Computed values

Compound & Space group & System & Method & Remark & Distance from the Cl atom to its nearest neighbour, La (charge +1) [Å] & Displacement of the Cl atom from the lattice site (charge +1) [Å] & Distance from the Cl atom to its nearest neighbour, La (charge 0) [Å] & Displacement of the Cl atom from the lattice site (charge 0) [Å] \\
\hline
cubic lanthanum oxide & Ia-3 & Cl$_\text{O}$ & DD-RSH-CAM & this charge state isn't settled & 2.69 & 0.44 & 2.70 & 0.45 \\